Calculated properties

With r²SCAN+rVV10, we obtain for a polar o-phase (Pca21) ZrO2 (001) film with 6 layers of metal ions and vacuum on both sides (P ∥ c, 1×2 supercell of area 53 Å², 2 OH⁻/H⁺ adsorbate pairs on the +/− polar faces, 2 Ga on Zr sites plus 1 V_O, dopants in the first cation layer at the − face) (remark: not checked against measurements) a solution energy per Ga, taking up β-Ga2O3 and giving off monoclinic ZrO2 of 0.023 eV per Ga.
Calculations on an unsupported ultrathin film of rutile-phase TiO2 (P42/mnm) consisting of 6 cation planes parallel to (110) (unpassivated slab, 2×1 in-plane supercell, 2 Ga in place of Ti and 1 missing O per 38 Å², dopants in the second cation plane) with r²SCAN on r²SCAN+rVV10 geometries (remark: not checked against measurements) yield a solution energy (taking up β-Ga2O3 and giving off rutile TiO2) of 0.949 eV per Ga and a change in the vacuum level difference across the slab relative to the undoped slab (surface closer to the dopants minus surface farther away) of 0.41 eV.
With LDA on r²SCAN+rVV10 geometries, we obtain for a polar o-phase (Pca21) Hf0.5Zr0.5O2 (001) film with 6 layers of metal ions and vacuum on both sides (polarization along c, alternating Hf and Zr planes, 1×2 surface cell, 2 × (OH⁻ on +P, H⁺ on −P), 2 Ga on Hf sites and 1 O vacancy per 53 Å² cell, dopants in the surface cation layer on the −P side) (remark: not checked against measurements; includes a lasting rearrangement of the host) a solution energy per Ga, taking up β-Ga2O3 and giving off monoclinic HfO2 of -0.145 eV per Ga.